ZnSiN2 in P3m1, +1.6% uniaxial strain along [1-100], other dimensions held by PBEsol -> average distance from each atom to its closest neighbor 1.785 Å, minimum distance from Zn to its nearest neighbors 1.943 Å, longest Zn bond length in the first coordination shell 2.096 Å
wurtzite AlAs in P63mc, +1.5% uniaxial strain along [1-100], other dimensions held by PBE -> strain energy E_s 1.979 meV atom⁻¹, uniaxial stress (+ tensile, − compressive) 1.803 GPa
V2SeP in P-6m2 by PET-OMat-S (machine-learned potential) -> atomic volume 14.5 A^3/atom
VSeTe, two-dimensional structure, uniaxial Δa/a_0 = +1%, with a the shortest lattice vector by PBE -> unit-cell parameter a 3.504 Å, unit-cell edge length b 5.983 Å, average distance from each atom to its closest neighbor 2.576 Å, vertical height h between the lowest and highest atoms 3.526 Å, minimum distance from V to its nearest neighbors 2.501 Å, longest V bond length in the first coordination shell 2.715 Å
aluminium thiophosphate in I222, biaxially strained by +2.4% in the (001) plane by r²SCAN+D3(BJ) -> frequency of the lowest Γ-point optical mode (negative values denote imaginary frequencies) 73.36 1/cm
stannite copper cadmium tin selenide in I-42m by PET-OMAD-S (machine-learned potential) -> frequency of the lowest Γ-point optical mode (negative values denote imaginary frequencies) 46.15 1/cm
GaScO3 in P3m1 by PBE -> hole conductivity effective mass (directional harmonic mean) 1.022 m0
beta-trisilicon tetranitride, biaxially strained by +1.5% in the (0001) plane by GFN1-xTB (tight binding) -> conduction-band effective mass 1.23 m0 [experiment: Si3N4 (amorphous): electron mass = 0.5 m_e (film, approximate value)]